First-principles data

Cu (111), bare, 3-hexyne adsorbed, 0.88 nm² cell by RPBE//r²SCAN+rVV10 (remark: not checked against measurements) => non-dissociative adsorption energy (negative if bound) 0.09 eV